Simulation summary

When the O atom (of those within 4 Å) whose 1s level changes most at an O vacancy holding one H (charge +1) in amorphous In-Zn-O with In:Zn = 5:1 is calculated with LAK on r²SCAN geometries (remark: such values missed their lab check; a learned potential made the glass), the mean absolute ¹⁷O NQCC (C_Q) of 6 oxygen sites is 3.23 MHz, the minimum absolute nuclear quadrupole coupling constant C_Q of oxygen-17 among 6 sites is 1.34 MHz, the greatest magnitude of C_Q = e²qQ/h for ¹⁷O among 6 sites is 5.19 MHz and the 1σ variation over 6 sites in the unsigned ¹⁷O NMR quadrupolar coupling C_Q is 1.61 MHz.
When 3C-SiC:In (F-43m, [In] = 1.8×10²¹ cm⁻³, 3.7% of C sites) (periodic array of neutral dopants, at the undoped r2SCAN lattice, no spin-orbit coupling) is calculated with TASK on r²SCAN geometries (remark: not checked against measurements), the dopant-induced VB edge shift (host-core reference) is -0.260 eV, the valence-band-edge spectral weight after doping is 79 %, the In character of the VBM is 0.9 %, the valence band edge spin splitting (minority minus majority) is 0.013 eV, the shift of the conduction band minimum on doping, referenced to the host atomic cores is -0.014 eV and the spectral weight PKm(k) of the conduction band edge state is 89 %.
We ran r2SCAN on Pca2_1 ZrO₂:(La,Ti) with 6.25% La and 3.12% Ti on the cation sublattice and 1.56% charge-compensating V_O on the O sublattice (stress-free, one quasi-random Zr29La2TiO63 cell, uniform polarization reversal with the polar and spacer layers swapping roles) (remark: the same calculation in r2SCAN+rVV10 missed its lab check; real films switch at far lower fields) and found that its intrinsic Ec from the steepest slope of the path (forward) is 6.8 MV/cm and its intrinsic Ec from the steepest slope of the path (backward) is 7.3 MV/cm.
We ran LDA on r²SCAN+rVV10 geometries on a shorted capacitor of polar (Pca21) Hf0.5Zr0.5O2 (001) between Ti-ended TiN(111) electrodes (8 cation planes thick, ordered alloy, rock-salt TiN strained to fit the film, abrupt single-domain model, polarization counted from cubic fluorite, with Ti in place of all the outermost cations at its top interface, polarized away from the top interface) (remark: the same calculation in HSE06 missed its lab check; the film became distorted at an interface) and found that its electron Schottky barrier height with polarization pointing away from the interface is 1.11 eV, its Schottky barrier for electrons ΦBn (P toward the contact) is 0.37 eV, its φBp at the interface where P points from the electrode into the film is 2.85 eV and its hole Schottky barrier height with polarization pointing toward the interface is 3.58 eV.
When H₂O₂ adsorption on Si₀.₅Ge₀.₅(100), each dimer OH-terminated at Si and H-terminated at Ge, in an alternating (zigzag) arrangement along the row (coverage 0.82 per nm², intact) is calculated with rev-vdW-DF2//r²SCAN+rVV10 (remark: not checked against measurements; one random arrangement of the alloy; at best metastable, as a reacted form is lower in r2SCAN+rVV10), the E_ads (negative for stable adsorption) is -0.66 eV.
We ran LC-ωPBE-D3(BJ)/SMD//B3LYP-D4 on the H₃O⁺-promoted hydrolysis of the Si–N bond of the Si3N4 model cluster Si(NHSiH₃)₂(NH₂)-NH₂ in water (3 further explicit waters, etchant at 1 mol/L, associative path) (remark: this method missed its lab check; in ωB97M-V/SMD it lies below a neighboring minimum, so is no barrier from that side) and found that its ΔG of TS2 vs. separated reactants (H transfer, 25 °C) is -9.2 kJ/mol.
We ran r²SCAN+rVV10 on a surface Al atom (bonded to 6 Ni and 4 Al, and to C of the adsorbate; level with the adsorbate-free surface's top heavy atom) beside intact adsorbed CH2 on clean (110) surface of NiAl (coverage 1.08 per nm²) and found that its shortest Al–Ni bond length is 2.43 Å, its max. Al-Ni bond distance is 2.55 Å, its minimum bond distance r_min(Al–Al) is 2.83 Å, its longest Al–Al bond length is 2.96 Å and its aluminum–carbon bond distance to the adsorbate is 2.07 Å.
When the reactant complex of the gas-phase ligand exchange NbCl5 + SiH(CH3)3 → NbHCl4 + SiCl(CH3)3 (singlet) is calculated with ωB97M-V//ωB97X-D3(BJ) (remark: not checked against measurements), the H_rel (298 K, separated reactants as zero) is -42.7 kJ/mol.
We ran rev-vdW-DF2//r²SCAN+rVV10 on the reaction OH* + MeSH → SMe* + H2O (MeSH = methanethiol) on amorphous SiO₂ surface bearing 4.1 OH groups per nm² (1.45 nm² cell) (remark: r2SCAN+rVV10 missed its lab check on barriers; one patch of a glass that a learned potential made; the adsorbed and transition states count from slightly different forms of the surface; the reference surface relaxed to a lower form; the slab has a lower form) and found that its activation energy Ea referenced to the adsorbed state is 1.71 eV.
We ran CCSD(T)//ωB97X-D3(BJ) on the dissociative (e,2e) reaction of gas-phase NiCl₂(C₂H₄) leading to neutral NiCl(C₂H₄) and the Cl⁺ ion (remark: not checked against measurements) and found that its reaction threshold energy from thermochemistry at 0 K is 15.41 eV.
When the gas-phase dissociation NbCl5(NH3) → NbCl5 + NH3 is calculated with ωB97M-V//ωB97X-D3(BJ) (remark: not checked against measurements), the BDE(0 K) is 1.10 eV.
We ran ωB97X-D3(BJ) on gaseous W(HCOO)F5 and found that its μ_tot is 2.67 D.
When the bond scission of adsorbed CH₂CHCHCO that gives CHCHCHCO* and H* on rhodium (111) is calculated with RPBE//rev-vdW-DF2 (remark: not checked against measurements), the reaction energy with each species adsorbed separately is 0.17 eV.
When the gas-phase dissociation Ru(CO)4(NMe3) → Ru(CO)4 + NMe3 is calculated with PBE0-D3(BJ)//ωB97X-D3(BJ) (remark: not checked against measurements), the BDE(0 K) is 1.02 eV.
When an O atom (bonded to 1 In, 2 Ga and 1 Zn; 2.97 Å from the defect) at an O vacancy (charge +2; the missing O was bonded to 1 In, 1 Ga and 2 Zn; nearest metals Zn at 2.0 Å, Ga at 2.1 Å, Zn at 2.1 Å, In at 2.9 Å and Zn at 3.1 Å) in low-density amorphous structure of InGaZnO₄ at 4.75 grams per cubic centimetre is calculated with HSE06 on r²SCAN geometries (remark: such values missed their lab check; a learned potential made the glass), the C_Q(¹⁷O) is -3.77 MHz.
We ran r²SCAN+rVV10//rev-vdW-DF2 on the reaction Al(CH3)Cl* → AlCl* + CH3* on Al-terminated γ-TiAl(110) (remark: the same calculation in rev-vdW-DF2 missed its lab check; the slab's lower magnetic state isn't used; the top lies below the separated reactants or products) and found that its forward activation barrier from the adsorbed reactant is 0.40 eV.
When the surface reaction Mo(NH₂)Br₃(ads) → Mo(NH₂)Br₂(ads) + Br(ads) on the Mo/N-terminated (001) plane of β-Mo₂N is calculated with harmonic transition-state theory on optB88-vdW//rev-vdW-DF2 (remark: the same calculation in rev-vdW-DF2 missed its lab check on barriers), the log10 of the forward rate constant in s⁻¹ at 200 °C is 9.1, the log10 of the forward rate constant in s⁻¹ at 300 °C is 9.8, the log10 of the forward rate constant in s⁻¹ at 400 °C is 10.3 and the log10 of the backward rate constant in site⁻¹ s⁻¹ at 300 °C and unit coverages is 8.9.
When the reaction Mo(CH3C(O)CC(CH3)O)(acac)2* → Mo(acac)2* + CH3C(O)CC(CH3)O* on Mo(110) (acac: acetylacetonate) is calculated with optB88-vdW//rev-vdW-DF2 (remark: this method puts whole depositions too far uphill), the reaction energy with each species adsorbed separately is -1.18 eV.
When the anation of [Au(H₂O)₄]³⁺ by C₅H₇O₂⁻ in aqueous medium to yield [Au(C₅H₇O₂)(H₂O)₃]²⁺ and H₂O (ligand, in any protonation state: acetylacetonate) is calculated with r²SCAN-D4/SMD//B3LYP-D4 with no outer waters (remark: the same calculation in ωB97M-V/SMD missed its lab check; the method's mean absolute error on like measurements is 8.8 log units; a structure keeps a stray imaginary mode), the decadic logarithm of the complexation constant at 25 °C is 46.9.
We ran transition-state theory with Eckart tunneling on CCSD(T)//ωB97X-D3(BJ) on the gas-phase addition of CH₃OH to WO₂Cl₂ to form WO(CH₃O)(OH)Cl₂ (remark: not checked against measurements; may be far slower at low pressure; its basis overbinds saddles with such heavy atoms, so the barrier is probably too low) and found that its base-10 logarithm of the limiting high-pressure rate constant k∞ in cm³ molecule⁻¹ s⁻¹ at 100 °C is -20.2, its base-10 logarithm of the limiting high-pressure rate constant k∞ in cm³ molecule⁻¹ s⁻¹ at 200 °C is -19.1, its base-10 logarithm of the limiting high-pressure rate constant k∞ in cm³ molecule⁻¹ s⁻¹ at 300 °C is -18.3 and its base-10 logarithm of the limiting high-pressure rate constant k∞ in cm³ molecule⁻¹ s⁻¹ at 400 °C is -17.7.
When gaseous Co(MeCp)H (name: hydrido(methylcyclopentadienyl)cobalt) is calculated with ωB97M-V//ωB97X-D3(BJ) (remark: not checked against measurements; spin-contaminated), the ionisation energy (vertical) is 8.16 eV.
We ran r²SCAN on r²SCAN+rVV10 geometries on a Cl atom (in CH3AlCl; bonded to Al, and to Ru of the surface) of reacted AlMeCl2 (split into CH3AlCl (on Ru) and Cl (on Al and Ru)) on clean (110) surface of RuAl (coverage 1.00 per nm²) (remark: other products may be lower) and found that its ground-state q_Bader(Cl) is -0.72 e, its Bader charge of Cl with the core hole (hole charge included) is -0.10 e and its screening electrons gained by the adsorbate with the core hole (Bader count, which overstates charge transfer) is 0.59.
We ran ωB97X-D3(BJ) on gaseous Ti(C5Me5)(OMe)3⁻ (doublet, anion of: trimethoxo(pentamethylcyclopentadienyl)titanium) and found that its θ_min(O–Ti–O) is 98 deg and its largest ∠O–Ti–O is 102 deg.
We ran r2SCAN on diffusion of the Rh vacancy along the Σ5 (310)[001] symmetric tilt grain boundary in CsCl-type RhAl (remark: not checked against measurements) and found that its energy of the defect at the boundary minus that of the same defect in bulk RhAl is -0.25 eV.
We ran scalar-relativistic r²SCAN on an isolated system of one neutral tungsten atom and one neutral osmium atom (lowest electronic state found) and found that its energy of the HOMO with the atoms 1.6 Å apart is -3.71 eV, its energy of the HOMO with the atoms 1.8 Å apart is -4.05 eV and its energy of the HOMO with the atoms 2 Å apart is -4.23 eV.
When single Sb atom on S-deficient freestanding monolayer 1T-PtS₂, with a closest pair of S atoms removed from the top and bottom surfaces is calculated with RPBE on r²SCAN+rVV10 geometries (remark: the same calculation in r2SCAN+rVV10 missed its lab check; may not be converged; the empty opening is metastable), the Eb at the lowest-energy site, relative to the free atom (positive = bound) is 2.80 eV, the energy at the penetration transition state, referenced to the free atom is -1.15 eV, the most favorable site energy, adatom on the perfect sheet as reference is -2.53 eV and the energy relative to an adatom on the pristine sheet at the transition state for passing through is -0.87 eV.
We ran HSE06 on r²SCAN+rVV10 geometries on Hf_Ga at the 180° (10-10) domain wall in wurtzite GaN (the zigzag inversion boundary IDB*, charge +1, one defect per 99 Å² of wall, wall moving held flat) (remark: not checked against measurements; uncorrected for its images' field, which can attract the wall) and found that its easier-direction activation barrier for a domain-wall step across the defect is 3.002 eV, its Ea for the wall step through the defect, harder direction is 3.035 eV, its maximum cumulative energy rise as the domain wall passes the defect, easier direction is 3.505 eV and its maximum cumulative energy rise as the domain wall passes the defect, harder direction is 3.547 eV.
We ran r²SCAN on HSE06 geometries on the Vac_Zn defect in zincite (zinc monoxide) (charge -1, spin 1/2, about Cs symmetry, nucleus: Zn with 4 O at 1.92 to 2.01 Å, 2.01 Å from the atom with the most spin) (remark: the isotropic part lacks core polarization) and found that its isotropic part of the zinc-67 hyperfine coupling is -17.3 MHz and its ⁶⁷Zn anisotropic hyperfine constant b (A∥ = a + 2b) is 2.67 MHz.
When S_N at the (111) intrinsic stacking fault in gallium mononitride (GaN) (F-43m, no. 216) (charge +1) is calculated with r2SCAN, the sulfur Bader net charge at the nearest site to the fault plane is -1.06 e, the dNN(S), site closest to fault plane is 2.251 Å, the Bader charge on S in the bulk-like region far from the fault is -1.04 e and the dNN(S) far from the fault is 2.249 Å.
When the gas-phase electron-impact dissociative ionization ZrCl₄(C₂H₄) + e⁻ → C₂H₄⁺ + ZrCl₄ + 2e⁻ is calculated with B2GP-PLYP-D3(BJ)//ωB97X-D3(BJ) (remark: not checked against measurements), the reaction threshold energy from thermochemistry at 0 K is 10.52 eV.
When the aqueous conversion of [GaF3(OH)(H2O)2]⁻ (octahedral, singlet) to [GaF3(OH)]⁻ (tetrahedral, singlet) (balanced by liquid water) is calculated with ωB97M-V/SMD//B3LYP-D4 with 12 explicit outer waters and a learned potential's vibrations (remark: not checked against measurements; unsure by about 10 kJ/mol), the standard free energy change ΔG° at 25 °C is 36.0 kJ/mol.
When the formation of NH₂NH* and HBr* from N₂H₄* and Br* on the nitrogen-terminated (10-11) facet of ε-TaN is calculated with r²SCAN+rVV10//rev-vdW-DF2 (remark: not checked against measurements), the reaction energy with each species adsorbed separately is 1.40 eV.